Calculated properties

Sr2AgGeSi2 in Fmmm, Al substituting for Si, 1 in 8 by HISS -> mean density of states in a window of roughly ±0.4 eV centred on EF 0.173 states/eV per atom
In7PAsSb5 in P1, neutral Sb vacancy (site 3 of 5), 28-atom cell, from the pure elements by DFT (LDA) (remark: doubtful: it includes the strain energy of another functional's geometry) -> formation energy 2.54 eV